crystal; space group; functional; absorption of a small sphere in water (400 to 700 nm) [μm²/μm³]; absorption of a small sphere in water (700 to 1350 nm) [μm²/μm³]
Pt2AuGa4 intermetallic; C2/m, no. 12; DFT-r2SCAN; 18; 5.1
quadruple perovskite AgCu3V4O12; -; DFT-r2SCAN; 16; 8.9
zirconium aluminum nitride (Zr5Al3N); P63/mcm, no. 193; DFT-r2SCAN; 16; 4.7
barium gallium germanide (Ba2Ga5Ge3); Ibam, no. 72; DFT-r2SCAN; 11; 4.6
Ag3AuIn2 intermetallic; Cmmm, no. 65; DFT-r2SCAN; 14; 2.0
Y2SnGe2; P4/mbm; DFT-r2SCAN; 14; 4.9
hafnium copper arsenide (Hf2CuAs3); P-4m2, no. 115; DFT-r2SCAN; 16; 5.7
Hf2TcIr intermetallic; Fm-3m, no. 225; DFT-r2SCAN; 9.3; 3.9